crystal; symmetry; system; theory; calculated maximum gap around the Fermi energy [eV]; calculated highest occupied to lowest unoccupied eigenvalue gap [eV]
Bi1 Sb3 Se1 Te5; No. 8; neutral vacancy on the tellurium sublattice (site 4 of 5), 30-atom supercell; HSE06@PBE; 0.309; 0.309